Calculated properties

LDA predicts that Bi substituting for Mo in WMoTe4 (P-3m1) (1 in 6) has a calculated gap between the highest occupied and lowest unoccupied levels of 0.000 eV.

HSE predicts that C at the N position (CN) (site 1 of 5) in ordered Sc0.625Al0.375N (P-6m2, no. 187) (with 12.5% carbon) has a calculated gap between the highest occupied and lowest unoccupied levels of 0.935 eV, a cell spin magnetic moment of 1 μ_B and a maximum site-projected spin moment of 0.473 μ_B.

LDA gives the neutral O vacancy (VO) (site 3 of 4) in HfWO4 (P2_1, no. 4) (24-site supercell) a calculated gap between the highest occupied and lowest unoccupied levels of 0.057 eV.

r2SCANh predicts that Sb substituting for Te in Cd3TeS2 (Cm) (1 in 6) has a calculated gap between the highest occupied and lowest unoccupied levels of 0.968 eV, a cell spin magnetic moment of 1 μ_B and a maximum site-projected spin moment of 0.257 μ_B.

GGA-PBE predicts that In at the Pb position (InPb) (next to 6 Te) in Pb2MgSeTe2 (P3m1, no. 156) (1 of 8 replaced) (remark: doubtful: the moment doesn't fit the electron count, so bands are partly filled on this k-mesh) has a calculated gap between the highest occupied and lowest unoccupied levels of 0.000 eV.

GGA-PBE gives Hg at the Ga position (HgGa) in ordered Ga0.5Al0.5P0.5Sb0.5 (I2_12_12_1, no. 24) (1 of 8 replaced) a calculated gap between the highest occupied and lowest unoccupied levels of 0.000 eV.

GGA-PBEsol predicts that Ge at the As position (GeAs) in Al3NPAs (P3m1, no. 156) (with 25% germanium) has a calculated gap between the highest occupied and lowest unoccupied levels of 0.000 eV.

rev-vdW-DF2 gives Sb substituting for Te (next to 3 Cd and 1 Hg) in CdHgTe2 (R3m) (1 in 14) a calculated gap between the highest occupied and lowest unoccupied levels of 0.000 eV.